Computed values

At the r²SCAN+SOC level, the barium thorium cadmium antimonide Ba$_{2}$ThCd$_{2}$Sb$_{4}$ (C2/m, monoclinic) shows an energy separation of the spin-split valence bands of 0.00 meV, a valence-band linear Rashba/Dresselhaus spin-splitting coefficient of 0.00 eV Å, a spin-splitting energy ΔE (CB) of 0.00 meV and a k-linear conduction-band spin-splitting coefficient of 0.00 eV Å.
At the r²SCAN+SOC level, Ba8SrB6N12 (Pm-3m) shows an energy separation of the spin-split valence bands of 0.00 meV, a valence-band linear Rashba/Dresselhaus spin-splitting coefficient of 0.00 eV Å, a spin-splitting energy ΔE (CB) of 0.00 meV and a k-linear conduction-band spin-splitting coefficient of 0.00 eV Å.
According to r²SCAN+SOC, Rb2MgZnF6 (P4/mmm) has an energy separation of the spin-split valence bands of 0.00 meV, a valence-band linear Rashba/Dresselhaus spin-splitting coefficient of 0.00 eV Å, a spin-splitting energy ΔE (CB) of 0.00 meV and a k-linear conduction-band spin-splitting coefficient of 0.00 eV Å.
According to r²SCAN+SOC, Ba3AlHO4 (Pnma) has an energy separation of the spin-split valence bands of 0.00 meV, a valence-band linear Rashba/Dresselhaus spin-splitting coefficient of 0.00 eV Å, a spin-splitting energy ΔE (CB) of 0.00 meV and a k-linear conduction-band spin-splitting coefficient of 0.00 eV Å.
At the r²SCAN+SOC level, Rb3PaO4 (Cmmm) shows an energy separation of the spin-split valence bands of 0.00 meV, a valence-band linear Rashba/Dresselhaus spin-splitting coefficient of 0.00 eV Å, a spin-splitting energy ΔE (CB) of 0.00 meV and a k-linear conduction-band spin-splitting coefficient of 0.00 eV Å.
At the r²SCAN+SOC level, C14H10AgN5O3S2 (P2/c) shows an energy separation of the spin-split valence bands of 0.00 meV, a valence-band linear Rashba/Dresselhaus spin-splitting coefficient of 0.00 eV Å, a spin-splitting energy ΔE (CB) of 0.00 meV and a k-linear conduction-band spin-splitting coefficient of 0.00 eV Å.
According to r²SCAN+SOC, C$_{15}$H$_{19}$ClO$_{3}$ (P-1, triclinic) has an energy separation of the spin-split valence bands of 0.00 meV, a valence-band linear Rashba/Dresselhaus spin-splitting coefficient of 0.00 eV Å, a spin-splitting energy ΔE (CB) of 0.00 meV and a k-linear conduction-band spin-splitting coefficient of 0.00 eV Å.
At the r²SCAN+SOC level, the thallium silver aluminum chloride Tl$_{2}$AgAlCl$_{6}$ (P-3m1, trigonal) shows an energy separation of the spin-split valence bands of 0.00 meV, a valence-band linear Rashba/Dresselhaus spin-splitting coefficient of 0.00 eV Å, a spin-splitting energy ΔE (CB) of 0.00 meV and a k-linear conduction-band spin-splitting coefficient of 0.00 eV Å.